First-principles data

Task: estimate the r2SCAN+rVV10 result for CO<sub>2</sub> adsorbate on the clean (111) surface of copper (non-dissociative adsorption, θ = 1.14 nm⁻²).
Answer: shortest nonbonded distance from adsorbate O to surface Cu 3.10 Å and largest change in C-O bond length on adsorption 0.002 Å